{"compound": "BiRhS", "space_group": "P2_13, #198", "system": "P dopant on a S site (P_{S})", "method": "HSE06", "transition level ε(-/0) measured from the VBM [eV]": 0.00, "transition level ε(-/0) measured down from the CBM [eV]": 0.94}